First-principles data

Calculations on GeTaCSn (space group Pmm2) with DFT-PBEsol (remark: doubtful: it includes the strain energy of another functional's geometry) yield a ΔH_f of 0.58 eV per atom.